## SiGe<sub>7</sub> in Pmm2, No. 25
DFT (PBE) results
lowest optical phonon at the zone centre (negative if imaginary): 71.96 cm⁻¹

## VNbO<sub>4</sub> in Pmmm, No. 47
SevenNet-l3i5 (machine-learned potential) results
lowest optical phonon at the zone centre (negative if imaginary): -167.1 cm⁻¹

## Zn<sub>4</sub>STe<sub>2</sub>Se in Pmm2, No. 25
MACE-MPA-0 (machine-learned potential) results
lowest optical phonon at the zone centre (negative if imaginary): 50.93 cm⁻¹

## Ga<sub>2</sub>PSb in P3m1, No. 156, using the In<sub>2</sub>PSb cell parameters
DFT (PBE) results
lowest optical phonon at the zone centre (negative if imaginary): 57.62 cm⁻¹

## zinc-blende aluminium nitride, biaxial ε<sub>∥</sub> = -2%, (111) plane
PW91 results
lowest optical phonon at the zone centre (negative if imaginary): 658.5 cm⁻¹
mean electronic relative permittivity: 4.530
long-wavelength refractive index (mean over directions): 2.128
birefringence (extraordinary less ordinary index): 0.021
observed: unstrained AlN (P63mc): refractive index = 2.15 (infrared); unstrained AlN (zinc blende, F-43m): electronic permittivity = 4.2

## Na<sub>2</sub>PtO<sub>2</sub> in Immm, No. 71, uniaxial strain ∥ [001]: +1.5%
DFT (r2SCAN) results
lowest optical phonon at the zone centre (negative if imaginary): 131.5 cm⁻¹
mean electronic relative permittivity: 4.124
long-wavelength refractive index (mean over directions): 2.031

## PbSnS<sub>2</sub> in Pmm2, No. 25
DFT (PBEsol) results
lowest optical phonon at the zone centre (negative if imaginary): -79.55 cm⁻¹

## Hg2O in Pn-3m
DFT-LDA results
lowest optical phonon at the zone centre (negative if imaginary): -170.3 cm⁻¹

## ZrPtSi in Pnma, No. 62, (001) plane strained biaxially by +3%, remaining dimensions unchanged
MACE-MPA-0 (machine-learned potential) results
lowest optical phonon at the zone centre (negative if imaginary): 60.96 cm⁻¹

## KLaSn<sub>2</sub>O<sub>6</sub> in P4/mmm, No. 123
DFT (PBEsol) results
lowest optical phonon at the zone centre (negative if imaginary): 39.41 cm⁻¹

## CdZnSe<sub>2</sub> in P3m1, No. 156
DFT (PBEsol) results
lowest optical phonon at the zone centre (negative if imaginary): 38.90 cm⁻¹

## TaMoN2 in C2/m
PET-MAD-S 1.6 (machine-learned potential) results
lowest optical phonon at the zone centre (negative if imaginary): 92.87 cm⁻¹

## ScCrGe2 in Cmcm
PET-OMat-S (machine-learned potential) results
lowest optical phonon at the zone centre (negative if imaginary): -46.97 cm⁻¹

## HfSiSe (hafnium silicon selenide) in P4/nmm, No. 129, biaxial ε<sub>∥</sub> = -2%, (001) plane
PET-OMat-S (machine-learned potential) results
remark: doubtful: it relaxed to a cell whose proportions differ from the given one's by over 8%
lowest optical phonon at the zone centre (negative if imaginary): 70.84 cm⁻¹

## GeTi3O8 in P312, -4.5% uniaxial strain along [0001]
rigid-ion Morse (force field) results
lowest optical phonon at the zone centre (negative if imaginary): -45.79 cm⁻¹

## TaMoW<sub>2</sub> in Pmmm, No. 47
DFT (PBEsol) results
lowest optical phonon at the zone centre (negative if imaginary): 144.6 cm⁻¹

## rutile hafnium(IV) oxide
DFT-LDA results
lowest optical phonon at the zone centre (negative if imaginary): 97.70 cm⁻¹

## AgIn in P4/mmm, +0.5% biaxial strain in the (100) plane
DFT (PBE) results
lowest optical phonon at the zone centre (negative if imaginary): 74.10 cm⁻¹

## Ba<sub>2</sub>ZrTiO<sub>6</sub> in Fm-3m, No. 225, biaxial ε<sub>∥</sub> = -0.8%, (110) plane
DFT (PBEsol) results
lowest optical phonon at the zone centre (negative if imaginary): 101.6 cm⁻¹
mean electronic relative permittivity: 5.677
long-wavelength refractive index (mean over directions): 2.383

## rhombohedral potassium metaniobate, at 4 GPa
PW91 results
lowest optical phonon at the zone centre (negative if imaginary): 186.4 cm⁻¹

## MgZn<sub>3</sub>O<sub>4</sub> in P3m1, No. 156, (11-20) plane strained biaxially by +2.4%, remaining dimensions unchanged
DFT (PBEsol) results
lowest optical phonon at the zone centre (negative if imaginary): 72.18 cm⁻¹

## Pd<sub>3</sub>NiSi<sub>8</sub> in Pmmm, No. 47
MACE-MPA-0 (machine-learned potential) results
lowest optical phonon at the zone centre (negative if imaginary): -32.97 cm⁻¹

## ThNi<sub>2</sub> in Fd-3m, No. 227
DFT (PBEsol) results
lowest optical phonon at the zone centre (negative if imaginary): 92.88 cm⁻¹

## KHgSb in P6<sub>3</sub>/mmc, No. 194
DFT (r2SCAN) results
lowest optical phonon at the zone centre (negative if imaginary): 17.65 cm⁻¹